| Formula | System | Theory | Remark | Mean adsorption energy per F atom (F taken from gaseous HF minus ½ H2, negative if exothermic) [eV] |
|---|---|---|---|---|
| layer of atomic F on the ferromagnetic Ni(111) surface | θ_F = 10.5 atoms/nm² | BEEF-vdW on rescaled rev-vdW-DF2 geometries | the same calculation in rev-vdW-DF2 missed its lab check on pure metals | -0.08 |
| layer of atomic F on the N-terminated ε-TaN(10-11) surface | θ_F = 4.8 atoms/nm² | rev-vdW-DF2 | this method missed its lab check on pure metals | -2.26 |